{"formula": "rhombohedral Al6AuDy2Si4", "sg": "R-3m", "xc": "r²SCAN", "remark": "not the ground state", "density of electronic states g(E) within roughly 0.4 eV on either side of the Fermi level [states/eV per atom]": 0.619, "spin polarization around the Fermi energy [%]": -69.43, "largest on-site spin moment [μ_B]": 4.584}
{"formula": "orthorhombic NbTiHf2Si8", "sg": "C222", "case": "Nb_Hf[0], 36-atom host supercell", "xc": "r2SCAN+SOC", "density of electronic states g(E) within roughly 0.4 eV on either side of the Fermi level [states/eV per atom]": 0.242}